First-principles data

## gas-phase ligand exchange Sc(Me-amd)Cp2 + AlH3 → ScH(Me-amd)Cp + AlH2Cp, Me-amd: N,N'-dimethylacetamidinate
ωB97M-V//ωB97X-D3(BJ) results
remark: not checked against measurements
reaction enthalpy at 298 K: 109.5 kJ/mol
Gibbs energy of reaction at 100 °C and 1 bar: 96.4 kJ/mol
Gibbs energy of reaction at 200 °C and 1 bar: 92.5 kJ/mol
Gibbs energy of reaction at 300 °C and 1 bar: 88.5 kJ/mol
Gibbs energy of reaction at 400 °C and 1 bar: 84.4 kJ/mol